According to r²SCAN+rVV10, an isolated W adatom on Mo(110) whose top layer contains Mg at a fraction of 1/4 (remark: the added element's arrangement is assumed) has a nearest Mo neighbor distance at the minimum-energy binding site of 2.43 Å, an adsorption height at the most stable site, measured from the clean surface's topmost atom of 1.16 Å, a Bader charge at the preferred adsorption site of -0.50 e and an abs(μ_spin) on the adatom (Hirshfeld, lowest site) of 0.00 μ_B.
At the r²SCAN+rVV10 level, a single W adatom on a 1-ML pseudomorphic Mo overlayer on Ta(110) (remark: the added element's arrangement is assumed) shows a nearest Mo neighbor distance at the minimum-energy binding site of 2.35 Å, an adsorption height at the most stable site, measured from the clean surface's topmost atom of 1.69 Å, a Bader charge at the preferred adsorption site of -0.26 e and an abs(μ_spin) on the adatom (Hirshfeld, lowest site) of 0.00 μ_B.